Computed values

crystal	space group	system	theory	remark	result
CaSrTi2O6	P4mm	-1.5% biaxial strain in the (001) plane	PBE	-	calculated smallest valence-to-conduction band gap at the same k-point 2.526 eV
Ru2RhAl	P2/m, #10	5 GPa	PBE	-	near-Fermi-level density of states (DOS, window half-width ≈ 0.2 eV) 1.080 states/eV per atom; average electron speed at the Fermi level 3.359 10⁵ m/s
Cd3Zn3SSe5	P3m1	-	PBEsol	without LO-TO splitting	highest phonon wavenumber at q = 0 (without LO–TO splitting) 314 cm⁻¹
AgCu3As4S4	Pm, #6	(001) biaxial strain, ε = -3%	PW91	-	near-Fermi-level density of states (DOS, window half-width ≈ 0.4 eV) 0.090 states/eV per atom
SrRu2HfO6	Fm-3m, #225	-	SevenNet-0 (machine-learned potential)	-	incompressibility 195 GPa
PtAg4	Im-3m, #229	-	r²SCAN	-	cell volume per atom 22 Å³/atom
NbMoS4	P2/m	-	PET-MAD-S 1.6 (machine-learned potential)	doubtful: it includes the strain energy of another functional's geometry	formation energy -0.9 eV/atom
SnGeTe4	P-3m1, #164	-	LDA	-	Voigt–Reuss–Hill shear modulus 13.16 GPa; modulus of elasticity (Hill average) 36.64 GPa; elastic tensor component C11 75.19 GPa; elastic tensor component C12 40.32 GPa; elastic tensor component C13 50.91 GPa; elastic tensor component C33 77.68 GPa